Computed values

Within rev-vdW-DF2, HfIr6Sc4Ti in C2/m, no. 12 (remark: doubtful: it includes the strain energy of another functional's geometry) is found to have an enthalpy of mixing ΔH_mix from the Cmmm end members Sc2HfIr3 and Sc2TiIr3 of 3.897 meV/atom.